DFT results

At the PBEsol level, In₈CoY₂ (P4/mmm) shows a second-order elastic constant C33 of 120.6 GPa, a second-order elastic constant C44 of 32.28 GPa, a Poisson's ratio from the Hill-averaged bulk and shear moduli of 0.282, an isotropic aggregate VP of 3.900 km/s, an aggregate shear-wave velocity VS of 2.148 km/s and a Debye temperature from elastic constants of 253.3 K. At the HSE06+BSE level, akimotoite (magnesium metasilicate) (R-3) (biaxial ε∥ = +3%, (11-20) plane) shows a reflectance at 589 nm of 8.237 %, an optical constant n at 589 nm of 1.805, an optical constant n at 193 nm of 2.177 and an absorption index k at 193 nm of 0.000. Measurements on unstrained MgSiO3 (phase not stated) find a refractive index of 1.65 (at 589 nm). At the vdW-DF-cx level, NbCr₂TiO₈ (C222) (pressurized to 4.5 GPa) shows a DOS within ~0.4 eV of EF of 0.284 states/eV per atom, a spin polarization around the Fermi energy of 98.29 % and a maximum local spin moment of 2.321 Bohr magnetons. At the SevenNet-l3i5 (machine-learned potential) level, Hf2VCr2N5 (R3m) shows a second-order elastic constant C44 of 56.86 GPa, a Poisson's ratio from the Hill-averaged bulk and shear moduli of 0.384, an isotropic aggregate VP of 5.556 km/s, an aggregate shear-wave velocity VS of 2.414 km/s and a Debye temperature from elastic constants of 378.4 K. According to PBEsol+U, EuHCl (P4/nmm) (+0.5% uniaxial strain along [110]) has a magnetic moment per atom of 2.33 μ_B/atom. At the PBE+U level, RhEu₃B₄ (Immm) shows a cell volume per atom of 19.3 Å3/atom. According to PBEsol, WMnZr₁₀ (P-1) has a DOS within ~0.4 eV of EF of 1.277 states/eV per atom, an arithmetic mean of the Voigt and Reuss shear moduli of 36.69 GPa, a VRH Young's modulus of 98.60 GPa, a Poisson's ratio from the Hill-averaged bulk and shear moduli of 0.344, an isotropic aggregate VP of 4.451 km/s and an aggregate shear-wave velocity VS of 2.172 km/s. According to MACE-MPA-0 (machine-learned potential), Sn₂PdNi₉ (P4/mmm) has a lowest zone-center optical phonon frequency (negative if imaginary) of 87.88 cm-1. According to r2SCAN+SOC, MoV₂Ge₂ (P4/mbm) (biaxial ε∥ = +2%, (110) plane) has a calculated E_gap of 0.00 eV. At the r2SCAN level, Nb3Ir2 (P4/mmm) (on the lattice of V3Ir2) shows a ⟨dNN⟩ of 2.614 Å and a mean radius of the first coordination shell around the niobium site of 2.699 Å. According to r2SCAN, Au₂PbGeO₄ (I222) has a hole effective mass (harmonic mean over directions) of 0.635 m_0. At the r2SCAN level, NiCo₄Rh₃ (Pm) (remark: doubtful: it includes the strain energy of another functional's geometry) shows a formation enthalpy of 0.03 eV per atom. According to LDA, tetramanganese nitride (Pm-3m) has a DOS within ~0.2 eV of EF of 0.922 states/eV per atom, a spin polarization around the Fermi energy of 54.87 % and a maximum local spin moment of 2.619 Bohr magnetons. When it is measured, the ordered moment is 3.53 μB (antiperovskite, powder, for Mn, 300 K, corner site Mn(I), neutron diffraction). At the r2SCAN level, RhIrW₆ (Pm-3) shows a formation enthalpy of 0.04 eV per atom. According to r2SCAN, CsCdH3 (Pm-3m) has a calculated E_gap of 0.00 eV. According to PBEsol, γ-germanium(IV) nitride (-2.4% biaxial (110) strain at constant perpendicular cell length) has a hole effective mass (harmonic mean over directions) of 0.885 m_0, a median optical transition energy E_med of 8.112 eV, an E(ε) − E(0) of 23.30 meV per atom and an average of the two in-plane principal stresses (tension taken as positive) of -16.12 GPa. According to r2SCAN, Ga₂AsPO₆ (R3m) has a hole effective mass (harmonic mean over directions) of 4.043 m_0. At the LDA+U level, SrFeSb2O6 (R3) (on the lattice of CaFeSb2O6) shows a magnetic moment per atom of 0.40 μ_B/atom. At the PBEsol+DMFT level, Cd₂Zn₄Mn (I4/mmm) (remark: not the ground state) shows a maximum dynamically screened moment of a d shell in the paramagnetic state of 1.732 Bohr magnetons, a largest equal-time local magnetic moment of any d shell of 2.614 Bohr magnetons and a mass enhancement m*/m of 2.498. According to r2SCAN+D3(BJ), C10H6O6 (C2/c) (at 3 GPa) has a CBM effective mass of 2.29 m_0. According to LDA, C₄OS₅ (Pc) (pressurized to 2 GPa) has a calculated E_gap of 1.35 eV. At the DD-RSH-CAM level, silicon dioxide (P2₁) shows a calculated E_gap of 10.81 eV. In experiments on SiO2 (phase not stated), the band gap is 9.1 eV (298 K). At the PET-OMAD-S (machine-learned potential) level, Al₄Cu₂Ta₃ (C2/m) shows a lowest zone-center optical phonon frequency (negative if imaginary) of 33.95 cm-1. According to rVV10, WTa₄Te₁₀ (R3m) has a cell volume per atom of 27.8 Å3/atom. According to revPBE0, cesium lead tribromide (Cmcm) (uniaxially strained by +2% along [100]) has a calculated min. direct gap of 4.459 eV. At the HSE06 level, TiRuNiSi3 (Pm) shows a cell volume per atom of 12.9 Å3/atom. According to optB88-vdW, Pt₂Mo₂Se₅Te₃ (P3m1) (remark: doubtful: the average over energy may be far from the value at the Fermi level itself, and can even change the other way) has a DOS within ~0.4 eV of EF of 0.603 states/eV per atom. According to PBEsol, Ba3Al2GeSi (C2/m) has a formation enthalpy of -0.44 eV per atom. At the MACE-MPA-0 (machine-learned potential) level, Mo₂Cr₄Nb (R-3m) (remark: without LO-TO splitting) shows a highest phonon wavenumber at q = 0 (without LO–TO splitting) of 270 cm-1. At the r2SCAN level, BeSe₂ (P6₃/mmc) (pressurized to 2 GPa) shows a DOS within ~0.2 eV of EF of 0.132 states/eV per atom and an enthalpy difference with respect to the Pnnm structure of 89.06 meV per atom. According to revTPSS, Sn₂In₂O₅ (P-3m1) (remark: doubtful: it includes the strain energy of another functional's geometry) has a formation enthalpy of -1.18 eV per atom. According to WC, CuCo₃Nb₂ (R-3m) (biaxial ε∥ = +2%, (10-10) plane) has a DOS within ~0.2 eV of EF of 1.449 states/eV per atom.